{"compound": "SrAu3Ga5", "space_group": "Cmcm", "method": "r2SCAN meta-GGA", "R(450 nm) [%]": 66, "R(550 nm) [%]": 65, "R(633 nm) [%]": 67, "R(650 nm) [%]": 67}
{"compound": "Sr4Pd3Zn", "space_group": "Pmm2", "method": "r2SCAN meta-GGA", "R(450 nm) [%]": 42, "R(550 nm) [%]": 50, "R(633 nm) [%]": 53, "R(650 nm) [%]": 53}
{"compound": "MgIn2Sn3", "space_group": "Cmmm", "method": "r2SCAN meta-GGA", "R(450 nm) [%]": 79, "R(550 nm) [%]": 80, "R(633 nm) [%]": 81, "R(650 nm) [%]": 80}
{"compound": "ScMgPdAu", "space_group": "F-43m", "method": "r2SCAN meta-GGA", "R(450 nm) [%]": 39, "R(550 nm) [%]": 45, "R(633 nm) [%]": 66, "R(650 nm) [%]": 70}
{"compound": "Hf2NbCo", "space_group": "P4/mmm", "method": "r2SCAN meta-GGA", "R(450 nm) [%]": 51, "R(550 nm) [%]": 56, "R(633 nm) [%]": 60, "R(650 nm) [%]": 59}
{"compound": "Yb4Ge3Si", "space_group": "Pmm2", "method": "r2SCAN meta-GGA", "R(450 nm) [%]": 37, "R(550 nm) [%]": 36, "R(633 nm) [%]": 35, "R(650 nm) [%]": 35}
{"compound": "La2Cu4AlSi3", "space_group": "P-4m2", "method": "r2SCAN meta-GGA", "R(450 nm) [%]": 48, "R(550 nm) [%]": 50, "R(633 nm) [%]": 47, "R(650 nm) [%]": 48}
{"compound": "In5Sn4Bi", "space_group": "P4/mmm", "method": "r2SCAN meta-GGA", "R(450 nm) [%]": 85, "R(550 nm) [%]": 85, "R(633 nm) [%]": 82, "R(650 nm) [%]": 81}
{"compound": "Y4Rh2Pd", "space_group": "R-3m", "method": "r2SCAN meta-GGA", "R(450 nm) [%]": 40, "R(550 nm) [%]": 52, "R(633 nm) [%]": 56, "R(650 nm) [%]": 56}
{"compound": "Sc5Rh2", "space_group": "C2/c", "method": "r2SCAN meta-GGA", "R(450 nm) [%]": 42, "R(550 nm) [%]": 49, "R(633 nm) [%]": 53, "R(650 nm) [%]": 53}
{"compound": "TaIrZn2", "space_group": "Pmmn", "method": "r2SCAN meta-GGA", "R(450 nm) [%]": 45, "R(550 nm) [%]": 53, "R(633 nm) [%]": 55, "R(650 nm) [%]": 55}
{"compound": "SrPdGe2", "space_group": "Cmcm", "method": "r2SCAN meta-GGA", "R(450 nm) [%]": 39, "R(550 nm) [%]": 44, "R(633 nm) [%]": 48, "R(650 nm) [%]": 49}
{"compound": "Y5Si3C", "space_group": "P6_3/mcm", "method": "r2SCAN meta-GGA", "R(450 nm) [%]": 42, "R(550 nm) [%]": 48, "R(633 nm) [%]": 41, "R(650 nm) [%]": 41}
{"compound": "Ba2In5Ga3", "space_group": "P-4m2", "method": "r2SCAN meta-GGA", "R(450 nm) [%]": 64, "R(550 nm) [%]": 59, "R(633 nm) [%]": 58, "R(650 nm) [%]": 59}
{"compound": "ScHf2Ga9", "space_group": "P4/mmm", "method": "r2SCAN meta-GGA", "R(450 nm) [%]": 64, "R(550 nm) [%]": 59, "R(633 nm) [%]": 59, "R(650 nm) [%]": 60}
{"compound": "Sr2Ag3Al5", "space_group": "Ibam", "method": "r2SCAN meta-GGA", "R(450 nm) [%]": 46, "R(550 nm) [%]": 61, "R(633 nm) [%]": 63, "R(650 nm) [%]": 63}
{"compound": "Y2Ga5Al", "space_group": "I4/mmm", "method": "r2SCAN meta-GGA", "R(450 nm) [%]": 71, "R(550 nm) [%]": 71, "R(633 nm) [%]": 69, "R(650 nm) [%]": 69}
{"compound": "LaYCu4", "space_group": "Immm", "method": "r2SCAN meta-GGA", "R(450 nm) [%]": 42, "R(550 nm) [%]": 64, "R(633 nm) [%]": 76, "R(650 nm) [%]": 77}
{"compound": "TbRu2P2", "space_group": "I4/mmm", "method": "r2SCAN meta-GGA", "R(450 nm) [%]": 41, "R(550 nm) [%]": 45, "R(633 nm) [%]": 47, "R(650 nm) [%]": 47}
{"compound": "Ta3Zn4", "space_group": "I4/mmm", "method": "r2SCAN meta-GGA", "R(450 nm) [%]": 49, "R(550 nm) [%]": 50, "R(633 nm) [%]": 50, "R(650 nm) [%]": 50}
{"compound": "V3CP", "space_group": "Pnma", "method": "r2SCAN meta-GGA", "R(450 nm) [%]": 55, "R(550 nm) [%]": 57, "R(633 nm) [%]": 57, "R(650 nm) [%]": 57}
{"compound": "BaAu", "space_group": "Pnma", "method": "r2SCAN meta-GGA", "R(450 nm) [%]": 25, "R(550 nm) [%]": 47, "R(633 nm) [%]": 52, "R(650 nm) [%]": 54}
{"compound": "SrAgIn6", "space_group": "P4/mmm", "method": "r2SCAN meta-GGA", "R(450 nm) [%]": 69, "R(550 nm) [%]": 64, "R(633 nm) [%]": 65, "R(650 nm) [%]": 65}
{"compound": "Ta4W", "space_group": "I4/m", "method": "r2SCAN meta-GGA", "R(450 nm) [%]": 46, "R(550 nm) [%]": 46, "R(633 nm) [%]": 48, "R(650 nm) [%]": 48}
{"compound": "Ba2MgPt3Sn4", "space_group": "P-4m2", "method": "r2SCAN meta-GGA", "R(450 nm) [%]": 35, "R(550 nm) [%]": 50, "R(633 nm) [%]": 56, "R(650 nm) [%]": 57}
{"compound": "CuBrCl3", "space_group": "P-1", "method": "r2SCAN+rVV10", "R(450 nm) [%]": 27, "R(550 nm) [%]": 15, "R(633 nm) [%]": 22, "R(650 nm) [%]": 22}
{"compound": "W8Cr", "space_group": "I4/mmm", "method": "r2SCAN meta-GGA", "R(450 nm) [%]": 54, "R(550 nm) [%]": 56, "R(633 nm) [%]": 58, "R(650 nm) [%]": 59}
{"compound": "Nb2NiGa3", "space_group": "P6_3/mmc", "method": "r2SCAN meta-GGA", "R(450 nm) [%]": 49, "R(550 nm) [%]": 54, "R(633 nm) [%]": 53, "R(650 nm) [%]": 52}
{"compound": "SrCaAu2Ge2", "space_group": "P-3m1", "method": "r2SCAN meta-GGA", "R(450 nm) [%]": 53, "R(550 nm) [%]": 46, "R(633 nm) [%]": 55, "R(650 nm) [%]": 56}
{"compound": "Fe4Co2GeSi", "space_group": "P-4m2", "method": "r2SCAN meta-GGA", "R(450 nm) [%]": 52, "R(550 nm) [%]": 58, "R(633 nm) [%]": 64, "R(650 nm) [%]": 63}
{"compound": "Ta4NbIr5", "space_group": "P4/mmm", "method": "r2SCAN meta-GGA", "R(450 nm) [%]": 57, "R(550 nm) [%]": 51, "R(633 nm) [%]": 44, "R(650 nm) [%]": 43}
{"compound": "BaAuGa2Sn", "space_group": "Imm2", "method": "r2SCAN meta-GGA", "R(450 nm) [%]": 55, "R(550 nm) [%]": 54, "R(633 nm) [%]": 55, "R(650 nm) [%]": 56}